DFT results

When Hf4CN3 (C2/m, No. 12) (initial space group C2/m, form 1) is calculated with DFT (LDA) (remark: doubtful: it includes the strain energy of another functional's geometry), the enthalpy of formation is -2.0 eV atom⁻¹.
We ran DFT (PBEsol) on WMoS2Se2 (Pm) (remark: doubtful: it includes the strain energy of another functional's geometry) and found that its enthalpy of formation is -0.8 eV atom⁻¹.
We ran PET-OMat-S (machine-learned potential) on Ga3Ge2 (P4/mbm) (remark: doubtful: it relaxed to a cell whose proportions differ from the given one's by over 8%) and found that its enthalpy of formation is 0.2 eV atom⁻¹.
We ran DFT (PBE) on LaBiAl2O6 (I-42m, No. 121) and found that its enthalpy of formation is -2.6 eV atom⁻¹.
When LuNbSe6 (Pm, No. 6) is calculated with PBE+D3(BJ), the enthalpy of formation is -0.9 eV atom⁻¹.
We ran DFT (LDA) on Cd2ZnSeTe2 (Imm2, No. 44) and found that its enthalpy of formation is -0.4 eV atom⁻¹.
When HfTa3Si4 (Pm, No. 6) is calculated with DFT (PBEsol) (remark: doubtful: it includes the strain energy of another functional's geometry), the enthalpy of formation is -0.6 eV atom⁻¹.
We ran DFT (r2SCAN) on GeZr3O8 (I4/mmm, No. 139) (remark: doubtful: it includes the strain energy of another functional's geometry) and found that its enthalpy of formation is -3.0 eV atom⁻¹.